First-principles data

Within DFT (LDA), a Se(Ge) center in magnesium germanium diarsenide (MgGeAs2) [I-42d] (substituted fraction x = 1/8) is found to have a computed widest gap near the Fermi level of 0.256 eV and a computed gap between filled and empty levels of 0.256 eV.
Cs2SnZn2Te4 [C2/m] was studied in vdW-DF3-opt1, where its computed smallest direct gap equals 0.862 eV.
A Sb(Ge) center in LaYGeSe [R3m] (substituted fraction x = 1/7) was studied in vdW-DF3-opt2 (remark: doubtful: it includes the strain energy of another functional's geometry), where its substitution energy equals -0.8 eV.
Within DFT-r2SCAN, Ca substituting for Rb (10-fold site) in Rb5CoTeO2 [P4/mmm] (1 in 20) (remark: doubtful: the moment doesn't fit the electron count, so bands are partly filled on this k-mesh) is found to have a computed widest gap near the Fermi level of 0.579 eV and a computed gap between filled and empty levels of 0.000 eV.
A Co(Pd) center in a sheet of FePd2O6 (substituted fraction x = 1/8) was studied in DFT-PBEsol, where its substitution energy equals -1.8 eV.
A Sc(Zr) center (site 2 of 2) in Sr2Zr3O8 [C2/m] (substituted fraction x = 1/6) was studied in DFT-r2SCAN, where its lattice constant a equals 11.89 Å, its lattice constant b equals 6.544 Å, its lattice constant c equals 5.500 Å, its mean distance from the doped site to its 6 nearest neighbours equals 2.131 Å and its change in volume per atom equals -0.295 %.
Ca2Pd3Sn2 [R3m] was studied in HSE12, where its density of states within about 0.4 eV of the Fermi level equals 0.399 states/eV per atom.
Pt substituting for Pd (site 4 of 4) in Y2ZrPd9 [P4/mmm] (1 in 18) was studied in DFT-r2SCAN, where its density of states within about 0.4 eV of the Fermi level equals 0.359 states/eV per atom.
Within PET-OMat-S (machine-learned potential), Cr8Rh [I4/mmm] is found to have a shear modulus (Hill average) of 85.54 GPa, a Young's modulus (Hill average) of 225.8 GPa, an elastic constant C11 of 334.8 GPa, an elastic constant C12 of 155.6 GPa, an elastic constant C13 of 132.4 GPa and an elastic constant C33 of 370.3 GPa.
Within HISS, the (100) surface of Mg4Rh3Cu [I4/mmm] (4.4 Å film) is found to have a work function of 3.9 eV.
Within DFT-PBEsol, Lu2C3N6 [R32] is found to have a shear modulus (Hill average) of 27.66 GPa, a Young's modulus (Hill average) of 75.13 GPa, an elastic constant C11 of 90.86 GPa, an elastic constant C12 of 57.01 GPa, an elastic constant C13 of 84.66 GPa and an elastic constant C33 of 295.5 GPa.
the Ti3WRu4(11-20) surface [R-3m] (10.8-Å-thick slab) was studied in DFT-r2SCAN, where its work function equals 4.6 eV.